Q: What does rev-vdW-DF2//r²SCAN+rVV10 give for the etch step *NbOCl + *Cl → NbOCl2(g) (the Nb is an adatom, and takes Cl from the terrace) on Nb(110) with 4.9 Cl per nm² on its terrace (1.23 nm² cell) (remark: not checked against measurements; the open-shell product is less sure; the saddle may be that of another motion)?
A: The overall activation barrier including product desorption (maximum energy increase from any state to a subsequent one) is 4.88 eV.